Simulation summary

4H-SiC, Ge–Be defect pair (Ge_Si–Be_Si), 4H polytype, charge -1, spin 1/2, on the hexagonal site of Si and the hexagonal site of Si, about C1 symmetry, nucleus: C with 4 Si at 1.89 to 1.90 Å, 2.96 Å from the atom with the most spin by PBEsol on HSE06 geometries => ¹³C isotropic hyperfine parameter a_iso 8.02 MHz, ¹³C anisotropic hyperfine parameter b (A∥ = a + 2b) 7.86 MHz, ∫(ρ↑ − ρ↓) dV over the atom's Voronoi cell 0.070 electrons
diamond (C), substitutional S (S_C), charge +1, spin 1/2, about C3v symmetry, nucleus: C with 4 C at 1.54 to 1.56 Å, 2.83 Å from the atom with the most spin, mean of 3 alike by HSE06 => ¹³C isotropic hyperfine parameter a_iso 12.1 MHz, ¹³C anisotropic hyperfine parameter b (A∥ = a + 2b) 0.92 MHz, ∫(ρ↑ − ρ↓) dV over the atom's Voronoi cell 0.006 electrons, s-projected spin magnetization within the atom's PAW sphere 0.001 electrons